DFT results

Task: estimate the r2SCAN+rVV10 result for the reaction Si-H* + InMe3 → Si-InMe2* + CH4 (ligand exchange on a hydrogen-ended surface) on H-terminated Si(111) (one H per surface Si atom) (1.15 nm² cell) (remark: its k-points omit Γ, so the gap may be too wide).
Answer: vacuum-aligned lowest empty level of the slab after reaction and purge of any gaseous product -3.39 eV

Task: estimate the HSE06-D3(BJ)//r2SCAN+rVV10 result for the etch step (*Si)3CH + H2O(g) → (*Si)3C(OH) + H2(g) (H2O replacing H) on SiC (4H polytype, (000-1) surface, each top C singly H-terminated) (0.98 nm² cell) (remark: on the hexagonally stacked one of this polytype's two terraces).
Answer: lowest unoccupied eigenvalue of the reacted slab, referenced to the vacuum level, with no gas-phase products present -1.25 eV

Task: estimate the HSE06-D3(BJ)//r2SCAN+rVV10 result for the etch step *Ga + *OH + HF(g) → *Ga-F + H2O(g) (HF turning OH into H2O) on OH- and H-covered (10-10) face of GaN (one OH on each topmost gallium, one H on each topmost nitrogen) (0.99 nm² cell).
Answer: lowest unoccupied eigenvalue of the reacted slab, referenced to the vacuum level, with no gas-phase products present -3.57 eV

Task: estimate the HSE06-D3(BJ)//r2SCAN+rVV10 result for the etch step (*N)2(*NH)Si(OH) + HCl(g) → (*N)2(*NH)SiCl + H2O(g) (HCl replacing OH) on (0001) surface of β-Si3N4 terminated by NH2 (6.0 nm⁻²) and NH (6.0 nm⁻²) (1.50 nm² cell).
Answer: lowest unoccupied eigenvalue of the reacted slab, referenced to the vacuum level, with no gas-phase products present -0.77 eV

Task: estimate the HSE06-D3(BJ)//r2SCAN+rVV10 result for the etch step (*Ge)3GeH + H2O(g) → (*Ge)3Ge(OH) + H2(g) (H2O replacing H) on H-terminated Ge(111) (one H per surface Ge atom) (1.25 nm² cell) (remark: its k-points omit Γ, so the gap may be too wide).
Answer: lowest unoccupied eigenvalue of the reacted slab, referenced to the vacuum level, with no gas-phase products present -3.12 eV

Q: What does HSE06-D3(BJ)//r2SCAN+rVV10 give for the reaction O-WF5* + H → O-WF4* + HF (ligand's removal by a hydrogen atom; following O-H* + WF6 → O-WF5* + HF; the grafted W is bonded to one O of the surface) on α-cristobalite SiO2(101) with 4.9 single silanols per nm² (1.63 nm² cell)?
A: The vacuum-aligned lowest empty level of the slab after reaction and purge of any gaseous product is -4.06 eV.

Q: What does HSE06-D3(BJ)//r2SCAN+rVV10 give for the reaction Si2H6(g) + H* → SiH3* + SiH4(g) (exchange with a surface group; the molecule's Si atom bonds to the surface group's H atom, and the rest of the molecule stays on the surface) at a surface P atom on slab of InP(001)-2×2 with an adlayer of H atoms (one H on each dimer, 1.39 nm² cell) (remark: its k-points omit Γ, so the gap may be too wide)?
A: The vacuum-aligned lowest empty level of the slab after reaction and purge of any gaseous product is -3.34 eV.

Task: estimate the r2SCAN+rVV10 result for the etch step (*Ge)(*GeH)(*Si)Si(OH) + H2O(g) + H2O(g) → (*GeH)(*Si)Si(OH)2 + *GeH + H2O(g) (H2O breaking the Si-Ge back bond, with a second H2O as the proton's relay) on Si0.5Ge0.5(100) with each Si–Ge dimer capped by OH at Si and H at Ge, alternating sides along the row (at the Si that starts bonded to O at 1.66, Si at 2.36, Ge at 2.39 and Ge at 2.47 Å, whose 2.39 Å bond breaks, 1.22 nm² cell) (remark: its k-points omit Γ, so the gap may be too wide; one random arrangement of the alloy).
Answer: lowest unoccupied eigenvalue of the reacted slab, referenced to the vacuum level, with no gas-phase products present -3.12 eV

Task: estimate the HSE06-D3(BJ)//r2SCAN+rVV10 result for the reaction O-H* + AlMe2(OiPr) → O-AlMe2* + iPrOH (first ligand exchange) on hydroxylated α-Al2O3(0001), with 15.3 bridging OH per nm² (1.37 nm² cell).
Answer: vacuum-aligned lowest empty level of the slab after reaction and purge of any gaseous product -0.97 eV

Q: What does HSE06-D3(BJ)//r2SCAN+rVV10 give for the reaction O-H* + AlMe2Cl → O-AlMeCl* + CH4 (first ligand exchange) on hydroxylated monoclinic HfO2(-111), with 2.3 terminal OH and 2.3 bridging OH per nm² (1.31 nm² cell)?
A: The vacuum-aligned lowest empty level of the slab after reaction and purge of any gaseous product is -1.96 eV.

Q: What does HSE06-D3(BJ)//r2SCAN+rVV10 give for the etch step *Al + *NH + HCl(g) + H2O(g) → *Al-Cl + *NH-H + H2O(g) (HCl splitting its H-Cl bond over Al and NH, with H2O as the proton's relay) on AlN(10-10) surface passivated with one fluorine atom on every top-layer aluminum and one hydrogen atom on every top-layer nitrogen (0.93 nm² cell)?
A: The lowest unoccupied eigenvalue of the reacted slab, referenced to the vacuum level, with no gas-phase products present is -3.35 eV.

Q: What does HSE06-D3(BJ)//r2SCAN+rVV10 give for the reaction O-H* + SiCl4 → O-SiCl3* + HCl (first ligand exchange) on InGaZnO4 (amorphous, OH coverage 6.9 nm⁻²) (1.16 nm² cell) (remark: one patch of a glass that a learned potential made)?
A: The vacuum-aligned lowest empty level of the slab after reaction and purge of any gaseous product is -3.94 eV.